Computed values

GeSeSn₂Te₂ [P3m1, No. 156] by DFT (r2SCAN) → lattice constant a 4.298 angstrom, cell parameter along the c axis 22.26 angstrom
CuHfInNi [F-43m, No. 216], titanium incorporated on the hafnium sublattice (Ti_Hf), 1/8 substitution by DFT (r2SCAN) → lattice constant a 6.261 angstrom, doped-site bond distance d_avg, averaged over the 8 nearest neighbours 2.660 angstrom, relative change in mean atomic volume -0.880 %
MgAl₂O₄ (magnesium aluminate) [I4₁/amd, No. 141], germanium incorporated on the magnesium sublattice (Ge_Mg), 1/4 substitution by DFT (r2SCAN) → lattice constant a 5.768 angstrom, cell parameter along the c axis 8.179 angstrom, doped-site bond distance d_avg, averaged over the 4 nearest neighbours 2.076 angstrom, relative change in mean atomic volume 3.245 %
MgPd₂Ti [Cmmm, No. 65] by DFT (PBEsol) → lattice constant a 4.101 angstrom, lattice parameter b 4.100 angstrom, cell parameter along the c axis 7.292 angstrom, crystal density 7.720 g/cm^3, avg. NN distance r_NN 2.728 angstrom, average distance from Ti to its 8 nearest neighbors 2.712 angstrom
C₂Ge₃Si₃Sn₂ [I-4m2, No. 119], indium incorporated on the silicon sublattice (In_Si) (next to 4 C), 1/15 substitution by DFT (r2SCAN) → lattice constant a 3.764 angstrom, cell parameter along the c axis 26.81 angstrom, doped-site bond distance d_avg, averaged over the 4 nearest neighbours 2.387 angstrom, relative change in mean atomic volume 1.632 %
Cu3Au-type InPt₃, mercury incorporated on the indium sublattice (Hg_In), 1/8 substitution by DFT (r2SCAN) → lattice constant a 4.017 angstrom, doped-site bond distance d_avg, averaged over the 12 nearest neighbours 2.859 angstrom, relative change in mean atomic volume 0.160 %
Ca3Mg7Ag4 [C2/m], In substituting for Mg (site 2 of 4), 1 in 21 by DFT (r2SCAN) → lattice constant a 16.79 angstrom, lattice parameter b 4.537 angstrom, cell parameter along the c axis 10.53 angstrom, doped-site bond distance d_avg, averaged over the 3 nearest neighbours 2.908 angstrom, relative change in mean atomic volume -0.112 %
Ga₃Pt₂Y₂ [P-1, No. 2] by DFT (r2SCAN) → lattice constant a 4.296 angstrom, lattice parameter b 5.492 angstrom, cell parameter along the c axis 6.660 angstrom, crystal density 9.729 g/cm^3, avg. NN distance r_NN 2.714 angstrom, average distance from Ga to its 6 nearest neighbors 2.712 angstrom
rhombohedral BaTiO3 [R3m], Cr substituting for Ti, 25% Cr by DFT (r2SCAN) → lattice constant a 5.650 angstrom, cell parameter along the c axis 6.946 angstrom, doped-site bond distance d_avg, averaged over the 6 nearest neighbours 1.976 angstrom, relative change in mean atomic volume -1.567 %
MnNaO₄Rb₂ [P2₁/m, No. 11], sulfur incorporated on the oxygen sublattice (S_O) (site 1 of 3), 1/16 substitution by hybrid DFT (HSE06) → lattice constant a 6.100 angstrom, lattice parameter b 6.069 angstrom, cell parameter along the c axis 8.076 angstrom, average nearest-neighbor distance at the doped site 2.124 angstrom, relative change in mean atomic volume 5.431 %
Ba₂Br₂MgS₂ [Fmmm, No. 69] by hybrid DFT (HSE06) → lattice constant a 4.963 angstrom, cell parameter along the c axis 16.66 angstrom, crystal density 4.231 g/cm^3, avg. NN distance r_NN 2.826 angstrom, average distance from Ba to its 14 nearest neighbors 3.625 angstrom
Ag₄Al₂Mg [R-3m, No. 166] by DFT (r2SCAN) → lattice constant a 4.511 angstrom, cell parameter along the c axis 21.02 angstrom